Simulation summary

[PBEsol + Kubo-Greenwood] AlNi [Pm-3m], randomly distributed Ta_Al substitutional defects, 12% Al-site defects, equivalent to 6.1 in every 100 lattice sites, spins initialized ferromagnetically, lattice vibrations neglected, direction-averaged: residual resistivity ρ_↑ of the spin channel parallel to the initial magnetic moments = 130 uOhm cm, residual resistivity ρ_↓ of the spin channel antiparallel to the initial magnetic moments = 130 uOhm cm
[PBEsol + Kubo-Greenwood] amorphous Co65Mo35, melt-quenched, begun with parallel moments, atoms at rest (remark: this method missed its lab check on glasses; a learned potential made the glass): ρ0 of the parallel-spin channel alone, relative to the starting moments = 220 uOhm cm, ρ0 of the antiparallel-spin channel alone, relative to the starting moments = 220 uOhm cm
[LDA + Kubo-Greenwood on PBEsol geometries] amorphous solid Co65Ta35, liquid-quenched, ferromagnetic initialisation, clamped nuclei (remark: the same calculation in PBEsol missed its lab check on glasses; from only two cells; a learned potential made the glass): ρ0 of the parallel-spin channel alone, relative to the starting moments = 290 uOhm cm, ρ0 of the antiparallel-spin channel alone, relative to the starting moments = 290 uOhm cm
[LDA + Kubo-Greenwood on PBEsol geometries] RuAl [Pm-3m], antisite disorder, long-range order parameter 0.00, where 1 is ordered and 0 random, begun with parallel moments, atoms at rest, averaged over directions (remark: not checked against measurements; a cell changed shape, which a film might not allow; it may no longer have this structure; relaxed without spin): residual resistivity ρ_↑ of the spin channel parallel to the initial magnetic moments = 360 uOhm cm, residual resistivity ρ_↓ of the spin channel antiparallel to the initial magnetic moments = 360 uOhm cm